First-principles data

| compound | space group | case | functional | remark | result |
|---|---|---|---|---|---|
| Si(100)-(2×1) fully terminated by H–Si–Si–NH₂ dimers, all oriented the same way along the row | - | reaction N-H* + Zr(NMe2)4 → N-Zr(NMe2)3* + HNMe2 (first ligand exchange), 1.18 nm² cell | r2SCAN+rVV10 | this method missed its lab check on barriers | reaction barrier with respect to the adsorbed initial state 0.42 eV; transition-state energy relative to the separated reactants -0.58 eV; reverse activation energy relative to the adsorbed products 0.69 eV; effective activation barrier E_eff (maximum height of any state above any preceding state, desorption included) 0.71 eV |
| beta-Ga₂O₃ | - | Sb dopant on a Ga site (Sb_Ga), charge 0, on the Ga site with 6 O at 1.94 to 2.07 Å, atom: Sb with 6 O at 2.12 to 2.37 Å, part of the defect | r2SCAN ΔSCF | such values missed their lab check, which had only other elements | Sb 3d core-level binding energy shift relative to substitutional Sb on the Ga site in charge state +2 -2.59 eV; initial-state term of ΔEB(Sb 3d) (reference: Sb on the Ga site, defect charge +2) -2.47 eV; final-state component of the Sb 3d CLS (vs. Sb_Ga with q = +2) -0.12 eV |
| rutile-type TiO₂ with 1 substitutional Zn on the Ti sublattice and 2 interstitial H per 8-formula-unit cell | - | lowest arrangement found, stress-free, space group Cm, the ideal rutile cell's axes a ≤ b | DFT (LDA) | the same calculation in r2SCAN+rVV10 missed its lab check; undoped rutile TiO2 comes out much too soft | ω_soft (E ∥ a) 210 cm⁻¹; soft-mode frequency along the b axis 210 cm⁻¹; soft TO mode frequency for E ∥ c 118 cm⁻¹; relative contribution of the soft mode to the lattice dielectric constant along a 0.42; soft-mode dielectric strength normalised to the sum over all polar phonons (E ∥ b) 0.12; relative contribution of the soft mode to the lattice dielectric constant along c 0.19 |
| bare Mo(110) surface | - | HfCl4 adsorbed on a full inhibitor layer of trimethoxy(propyl)silane (bound by Si(nPr)(OMe)3 → SiC5H13O2* + CH2O* + ½ H2; 2.0 per nm²), 1.54 nm² cell, gas at 10 Pa | transition-state theory on optB88-vdW//r2SCAN+rVV10 | not checked against measurements; it binds more strongly between the inhibitors; with estimated vibrations | log10(equilibrium coverage) of the molecularly adsorbed species at 250 °C, as a fraction of sites and with reactions neglected -7.4 |
| aqueous cleavage of the Sn-O bond of Sn(CH3)(OH)2-OSn(OH)2CH3 (a cluster model of a tin-oxo resist) by HF2⁻ | - | 3 further explicit waters, etchant at 1 mol/L, a path on which the metal first binds the new group | ωB97M-V/C-PCM//B3LYP-D4 | this method missed its lab check; includes the metal's uptake of water; the metal may hold too few waters; forms with a further bridge, which can be much lower, were left out | reactant-complex free energy at 25 °C, referenced to the free reactants 23.7 kJ mol⁻¹; ΔG(INT1) at 25 °C relative to separated reactants (scissile bond intact, incoming non-water ligand coordinated to the metal) -35.0 kJ mol⁻¹; ΔG_TS2 relative to the free reactants (Sn-F bond forming, T = 25 °C) -12.5 kJ mol⁻¹; ΔG(separated reactants → Int2) at 25 °C, with the bond still intact and a new ligand other than water on the metal -66.7 kJ mol⁻¹; free energy at 25 °C of the third activated complex (2 hydrogen transfers) with the separated reactants taken as zero -36.1 kJ mol⁻¹; G_rel of intermediate 3 (bond intact, new non-H2O ligand on metal, zero at separated reactants, 25 °C) -63.4 kJ mol⁻¹ |
| In-Ga-Zn oxide (amorphous, 3:1:2 metal atomic ratio) | - | O atom (bonded to 2 Ga and 1 Zn at 1.82 to 1.94 Å), defect-free, quenched sample 1 | r2SCAN with semicore states | such values missed their lab check; a learned potential made the glass | ¹⁷O NMR quadrupolar coupling parameter C_Q 5.91 MHz |
| Cu replacing Ni at the Σ11 (113)[1-10] STGB in fluorite-structure NiSi₂ | - | one solute atom per 0.72 nm² | DFT (r2SCAN) | not checked against measurements | impurity segregation energy at the most favourable site with respect to a substitutional lattice site in bulk NiSi₂ (negative = exothermic) -0.54 eV |
| InGaZnO4 | P2/m | Si on Ga's site next to a vacancy of Zn, Ga and Zn ordered in rows, charge 0, spin 1/2, about C1 symmetry, nucleus: In with 6 O at 2.10 to 2.28 Å, 4.59 Å from the atom with the most spin | PBEsol on HSE06 geometries | this charge is never the stable one; the isotropic part lacks core polarization | isotropic hyperfine coupling constant a_iso for ¹¹⁵In -44.6 MHz; axial hyperfine parameter b for indium-115 (with A∥ = a + 2b) 1.34 MHz |
| dimethylaluminum chloride (DMAC) adsorbed on H-terminated Ge(110) with one H per outermost Ge atom | - | coverage 0.74 per nm², intact | r2SCAN+rVV10 | not checked against measurements | adsorption energy relative to half a free dimethylaluminium chloride molecule, [AlMe2Cl]2 0.17 eV |
| defect complex of an oxygen vacancy and an added fluorine atom near the a-HfO₂/a-In₂O₃ heterointerface | - | 0.6 Å into the amorphous In2O3 from interface 1 | hybrid DFT (HSE06) | one site in one model; a lower structure may be missing; not checked against measurements | ΔE_pass relative to F₂ molecules, EF at mid-gap of a-In₂O₃ (negative = exothermic) -2.79 eV; energy change on passivation from HF, evolving 1/2 H₂, with the Fermi level at midgap of amorphous In₂O₃ (exothermic < 0) 0.11 eV |
| atomic oxygen on Ni-terminated delta-Ni₂Si(100) (axes b < a < c) | - | 1.05 nm² cell | r2SCAN+rVV10//rev-vdW-DF2 | not checked against measurements; the surface itself rearranges; may be too high, as it was run without spin; may be far too high, as forms that rebuild the surface were set aside | average formation energy per adsorbed species at 12.4 per square nanometre, relative to O₂ in the gas phase -2.59 eV; average formation energy per adsorbed species at 13.4 per square nanometre, relative to O₂ in the gas phase -2.52 eV |
| Mn-doped Σ5 (001) twist grain boundary in fcc Rh | - | one solute atom per 0.72 nm² | DFT (r2SCAN) | this method missed its lab check | E_seg,min (from a bulk Rh substitutional site, negative if bound) -0.17 eV |
| porous OSG (SiCOH) with CH3/Si = 2/3 (Si₂₇C₁₈O₄₅H₅₄ cell) | - | one H2O molecule | transition-state theory on r2SCAN+rVV10 | this method missed its lab check on average over such films; the glass is a bond-switching model; may hold only below about 10^5 Pa; uncertain by an order of magnitude or more; a real film may be far more permeable; in some cells one of the path's saddles is unconfirmed, so the barrier may be too low, or a lower path may be missing | log₁₀[P/(mol m⁻¹ s⁻¹ Pa⁻¹)] for the dilute gas at 25 °C, 5-cell median -10.9 |
| elementary step Ta(N(CH₃)₂)(NH)* → Ta(NH)* + N(CH₃)₂* over ε-TaN(10-11) with N termination | - | - | harmonic transition-state theory on rev-vdW-DF2 | this method missed its lab check on barriers | log10 k_fwd (s⁻¹) at 200 °C 4.6; log10 k_fwd (s⁻¹) at 300 °C 6.2; log10 k_fwd (s⁻¹) at 400 °C 7.2; lg(k_rev/s⁻¹) at 300 °C, site-normalised, unit coverages 7.3 |
| wurtzite AlN | P63mc | interstitial C, charge 0, spin 1, about Cs symmetry, nucleus: Al with 4 N at 1.81 to 1.87 Å, 2.81 Å from the atom with the most spin | r2SCAN on HSE06 geometries | the ground state is unsure | ²⁷Al nuclear quadrupole coupling constant (NQCC) 6.12 MHz; Voronoi atomic spin population ρ 0.041 electrons |
| cubic RuAl intermetallic | Pm-3m, No. 221 | in tension along [100], other stresses relaxed | RPBE | not checked against measurements | nominal tensile strain at the stress maximum 15 % |